First-principles data

At the DFT-PBE level, BeNi2Si in Fm-3m shows a crystallographic density Dx of 6.36 g/cm3, an energy relative to competing phases of -38 meV/atom, an E_coh of 4.97 eV per atom and a N(EF) of 0.42 per eV per atom. According to DFT-PBEsol, LiTcO4 (lithium pertechnetate) in Fd-3m has a crystallographic density Dx of 3.48 g/cm3. According to DFT (r2SCAN), RuTh2C2 in I4/mmm has a crystallographic density Dx of 10.70 g/cm3, an energy relative to competing phases of 101 meV/atom, an E_coh of 7.03 eV per atom and a N(EF) of 0.41 per eV per atom. At the DFT (r2SCAN) level, Ruddlesden-Popper Al2La2SrO7 shows a crystallographic density Dx of 6.09 g/cm3, an energy relative to competing phases of 5 meV/atom and an E_coh of 6.57 eV per atom. At the DFT (r2SCAN) level, ordered MgPd2Ge0.5Si0.5 in P4/mmm shows a crystallographic density Dx of 8.09 g/cm3, an energy relative to competing phases of 73 meV/atom, an E_coh of 4.12 eV per atom and a N(EF) of 0.36 per eV per atom. At the r2SCAN+rVV10 level, PdTeSe in P-3m1 shows a crystallographic density Dx of 7.90 g/cm3, an energy relative to competing phases of 17 meV/atom, an E_coh of 3.54 eV per atom and a N(EF) of 0.50 per eV per atom. According to DFT (r2SCAN), TlP2N3F2 in Fdd2 has a crystallographic density Dx of 5.10 g/cm3, an energy relative to competing phases of -31 meV/atom and an E_coh of 4.36 eV per atom. According to DFT (r2SCAN), K2Be(CO3)2 in C2 has a crystallographic density Dx of 2.24 g/cm3, an energy relative to competing phases of 5 meV/atom and an E_coh of 5.44 eV per atom.